{"compound": "orthorhombic TiAlAg2", "space_group": "Cmcm", "method": "LAK", "remark": "doubtful: it includes the strain energy of another functional's geometry", "energy of mixing from TiAg3 and TiAl3 in the P63/mmc structure [meV/atom]": 26.49}
{"compound": "monoclinic Ti2Al3Ag3", "space_group": "Pm", "method": "AM05", "remark": "doubtful: the cell and its end members may not have kept one structure", "energy of mixing from TiAg3 and TiAl3 in the P63/mmc structure [meV/atom]": -82.08}